Calculated properties

- transition state on the gas-phase abstraction pathway from Ga(CH3)3 + O to Ga(CH2)(CH3)2 + OH, along the triplet reaction coordinate: ωB97X-D3(BJ) net spin population (α − β) on the first reactant moiety 1.39